1. unsupported (110) nanosheet comprising 6 cationic layers of t-ZrO2 (P42/nmc), Miller indices referred to a 3.6 × 3.6 × 5.2 Å cell, 1 HCl adsorbed per 26 Å² surface cell on each side: r2SCAN+rVV10 (remark: not checked against measurements; it may have no barrier to the lower form; sensitive to the arrangement of H; only metastable; the k-mesh can miss a band edge) E_vac − E_CBM(bulk) at the surface with the higher vacuum level 3.33 eV, bulk-referenced electron affinity (lower-vacuum-level side) 3.21 eV